| compound | case | functional | remark | isotropic ²⁷Al hyperfine coupling a [MHz] | axial ²⁷Al hyperfine coupling b (A∥ = a + 2b) [MHz] |
|---|---|---|---|---|---|
| aluminum nitride | O substitutional on N, charge 0, spin 1/2, about Cs symmetry, nucleus: Al with 4 N at 1.87 to 1.90 Å, 3.12 Å from the atom with the most spin, mean of 2 alike | HSE06 hybrid DFT | this charge is never the stable one; the isotropic part lacks core polarization | 32.2 | 1.59 |
| α-aluminum oxide | Al-site vacancy, charge -1, spin 1, about C1 symmetry, nucleus: Al with 6 O at 1.76 to 2.08 Å, 1.94 Å from the atom with the most spin, mean of 2 alike | HSE06 hybrid DFT | the isotropic part lacks core polarization | -7.70 | 0.66 |